| Compound | System | Method | Remark | Mo 3d5/2 binding energy (referenced to the Fermi level, calibrated to one measured line) [eV] | Mo 3d5/2 binding energy shift relative to the substrate peak [eV] | Initial-state part of BE(Mo 3d5/2) − BE(substrate Mo 3d5/2) [eV] | Relaxation contribution to the Mo 3d5/2 chemical shift with respect to the substrate peak [eV] |
|---|---|---|---|---|---|---|---|
| uncovered (110) face of molybdenum | surface Mo atom (bonded to 10 Mo, and to 2 C and Mg of the adsorbate; 0.2 Å above the adsorbate-free surface's top heavy atom; one of 2 alike) beside intact adsorbed MgCp2, adsorbate coverage of 0.89 per nm² | r2SCAN ΔSCF on r2SCAN+rVV10 geometries | its lab check passed, but had no case like this; partly dissociated, with a bond stretched by over 18% | 227.79 | -0.11 | 0.03 | -0.14 |